{"formula": "the gas-phase oxidative addition WCp2 + H2S → WHCp2(SH)", "xc": "ωB97X-D3(BJ)", "Hirshfeld charge on the W in the first reactant [e]": 0.20, "S-H distance (reacting bond in the second reactant) [Å]": 1.34, "S-H Mayer bond order (reacting bond in the second reactant)": 0.99, "Hirshfeld charge on the S in the second reactant [e]": -0.13}